Simulation summary

At the r²SCAN level, SrPd₂Sn (Pnma) shows a calculated bandgap energy of 0.0 eV.
According to r²SCAN, Hf₂MnAg (P4/mmm) has a ħω_p (intraband, unscreened) of 3.97 eV, a lowest unscreened intraband plasma energy over electric-field directions of 3.91 eV, a lowest bulk plasmon energy of 13.18 eV, a solar energy absorption of an opaque layer of 46 %, a visible light transmittance of a 10 nm film of 23 % and a hyperbolic bandwidth of 0.00 eV.
At the r2SCAN+U+rVV10 level, CaPbMnBr6 (P-31c) shows a valence-band separation Ev1 − Ev2 within the VBM spin channel of 0.24 eV.
At the r2SCAN+U level, Ni₂Fe₃V(PO₄)₆ (R3) shows a valence band effective density of states Nv at 300 K of 2.3e+20 cm⁻³, a valence-band separation Ev1 − Ev2 within the VBM spin channel of 0.04 eV and a ΔE to VB top of opposite spin of 0.00 eV.
According to r²SCAN, KZnAuSe2 (Cmme) has a band gap Eg neglecting spin-orbit coupling (r2SCAN) of 1.67 eV.
According to r²SCAN, FePd9Cu2 (P4/mmm) has a net magnetization of 0.0 μB/atom.
At the r2SCAN + spin-orbit coupling level, C16H18N2O9 (P1) shows a VB spin splitting of 0.00 meV and a conduction band spin-splitting energy of 0.00 meV.
According to r2SCAN+rVV10, C₁₇H₂₀AlNS (P-1) has a NN H–C separation of 1.08 Å, a NN N–C separation of 1.32 Å, a minimum C–C interatomic distance of 1.38 Å, a NN C–S separation of 1.73 Å and a NN Al–C separation of 1.98 Å.
According to r²SCAN, Fe2Pd8Te (C2/m) has a Fe 3d electron count per atom (filled states) of 6.3, an occupied Fe 3d band centre relative to EF of -4.06 eV, a Pd 4d electron count per atom (filled states) of 9.3, an occupied Pd 4d band centre relative to EF of -2.95 eV, a Te 5s electron count per atom (filled states) of 1.7 and an occupied Te 5s band centre relative to EF of -12.48 eV.
According to r²SCAN, CuAu₃Ga₂ (Pmmn) has a ratio of absorption cross-section to particle volume for a small sphere suspended in water at wavelengths of 400 to 700 nm of 15 μm²/μm³ and a ratio of absorption cross-section to particle volume for a small sphere suspended in water at wavelengths of 700 to 1350 nm of 2.8 μm²/μm³.
According to r²SCAN, Mg4Pd2PtAu (R-3m) has a ħω_p (intraband, unscreened) of 7.43 eV, a lowest bulk plasmon energy of 14.52 eV, a plasmonic quality factor −ε1/ε2 at 633 nm of 1.5, a solar energy absorption of an opaque layer of 21 %, a visible light transmittance of a 10 nm film of 42 % and a hyperbolic bandwidth of 0.00 eV.
At the r2SCAN shifted to the HSE06 gap level, α-Sn₂P₂O₇ shows a zero-frequency electronic refractive index of 1.83, an electronic contribution to the dielectric constant of 3.34, a n at 589 nm of 1.87, a static electronic birefringence of 0.037, a Δn(589 nm) of 0.041 and an Abbe number Vd of 26.
At the r2SCAN+rVV10 level, C₈H₁₀N₄Se₂ (C2/c) shows a VB1–VB2 splitting of 0.22 eV.
According to r²SCAN, WFeCo₂ (P4/mmm) has a real permittivity ε′ at 633 nm of 3.1 and an absorptive part ε2 of the complex permittivity for 633 nm light of 50.
At the r2SCAN+rVV10 level, C₁₂H₁₀Cl₂HgN₄ (P-1) shows a calculated min. direct gap (incl. SOC) of 3.42 eV.
According to r²SCAN, BaPd2Zn (Pmmn) has an average Bader volume of Ba of 28.5 Å³, an average Bader volume of Pd of 23.9 Å³ and an average Bader volume of Zn of 17.6 Å³.
According to r²SCAN, Zn₄TeSe₂S (I-42m) has a hole eff. mass (ab plane) of 0.75 m_e and an effective mass of holes in the c direction of 0.58 m_e.
According to r²SCAN, BaGeTeO₆ (P-6c2) has an E_form of -2.0 eV per atom.
According to r²SCAN, Pu₂TcPt₃Si₄ (P-4m2) has a Pu 6d electron count per atom (filled states) of 2.5, an occupied Pu 6d band centre relative to EF of -3.60 eV, a Pu 5f electron count per atom (filled states) of 5.3, an occupied Pu 5f band centre relative to EF of -1.19 eV, a Tc 4d electron count per atom (filled states) of 6.4 and an occupied Tc 4d band centre relative to EF of -2.10 eV.
At the r²SCAN level, SrAu₅ (F-43m) shows a Fermi-level DOS projected onto Sr 4d orbitals (per eV per Sr atom) of 0.23 and a Fermi-level DOS projected onto Au 5d orbitals (per eV per Au atom) of 0.062.
According to r²SCAN, LaPtIn₃ (I4mm) has an ε″ (interband, 3 eV) of 16 and an ε″ (interband, 5 eV) of 6.0.
According to r²SCAN, Sc₆SnP₂S₃ (C2/m) has a density of states at the Fermi energy of 0.34 per eV per atom.
At the r²SCAN level, HfRh3Ga2 (P-3m1) shows a zz component of the Hf electric-field-gradient tensor in its principal axis system of -2.40 ×10²¹ V/m², an asymmetry parameter of the electric field gradient at Hf of 0.00, a modulus of the hafnium nuclear quadrupole coupling e²Qq/h of 196 MHz and a max. NQR freq. (Hf) of 41.9 MHz.
According to r²SCAN, SrFeAl₃ (Pm-3m) has a NN Fe–Al separation of 2.31 Å and a NN Sr–Al separation of 3.27 Å.
According to r²SCAN, Sc2ZrZn (P4/mmm) has a ħω_p (intraband, unscreened) of 2.71 eV, a lowest unscreened intraband plasma energy over electric-field directions of 2.35 eV, a lowest bulk plasmon energy of 14.11 eV, a solar energy absorption of an opaque layer of 42 %, a visible light transmittance of a 10 nm film of 27 % and a hyperbolic bandwidth of 0.00 eV.
At the r²SCAN level, Lu3Cu4Ge4 (Immm) shows an average volume per atom of 17 Å3/atom.
According to r2SCAN + spin-orbit coupling, K(HF)(H2PO4) (P21/c) has a VB spin splitting of 0.00 meV, a spin-splitting parameter α of the valence band of 0.00 eV Å, a conduction band spin-splitting energy of 0.00 meV and a CB spin-splitting coefficient α of 0.00 eV Å.
At the r²SCAN level, MgRuAl11 (C2/m) shows an unscreened plasma frequency of 5.27 eV, an rms band velocity at the Fermi level of 6.42 ×10⁵ m/s, a product of electrical resistivity ρ and carrier mean free path λ of 12.6 ×10⁻¹⁶ Ω m², a min. plasma freq. of 4.47 eV, a largest principal value of ωp of 5.66 eV and a ρλ product along the best axis of 10.9 ×10⁻¹⁶ Ω m².
At the r²SCAN level, MgNiRhAl (F-43m) shows an unscreened plasma frequency of 5.43 eV, an rms band velocity at the Fermi level of 5.89 ×10⁵ m/s and a product of electrical resistivity ρ and carrier mean free path λ of 12.1 ×10⁻¹⁶ Ω m².
According to r²SCAN, ZrTi₄Ru₅ (P4/mmm) has a real permittivity ε′ at 633 nm of 21 and an absorptive part ε2 of the complex permittivity for 633 nm light of 36.
At the r²SCAN level, In₇Sn₅ (Pmm2) shows an average Bader volume of In of 26.1 Å³ and an average Bader volume of Sn of 28.0 Å³.
At the r²SCAN level, LiCo₅Se₈ (F-43m) shows a net magnetization of 0.1 μB/atom.